Computed values

AgRa2ReS2O4 (I4/mmm) by SCAN (remark: doubtful: it includes the strain energy of another functional's geometry) -> energy of mixing from AgRa2ReO6 and AgRa2ReS6 in the Fm-3m structure 64.23 meV/atom
AgRa2ReS4O2 (I4/mmm, tetragonal) by PBEsol (remark: doubtful: the cell and its end members may not have kept one structure) -> energy of mixing from AgRa2ReO6 and AgRa2ReS6 in the Fm-3m structure -7.903 meV/atom